First-principles data

B4NP2As(010) surface in #8, 7.6 Å slab
functional: PET-MAD-S 1.6 (machine-learned potential)
surface formation energy: 0.37 J m⁻²

Ag2Ga2S3O in #5
functional: SevenNet-l3i5 (machine-learned potential)
K0: 58 GPa

Sc3AgIn2(10-10) surface in #164, 4.3 Å slab
functional: LDA
remark: doubtful: it includes the strain energy of another functional's geometry
surface formation energy: 1.50 J m⁻²

InAs in P42/mnm, (001) surface, 6.5 Å film
functional: PBEsol+D3(BJ)
CBM depth below vacuum: 4.62 eV
experimental value: InAs (cubic, F-43m): electron affinity = 4.9 eV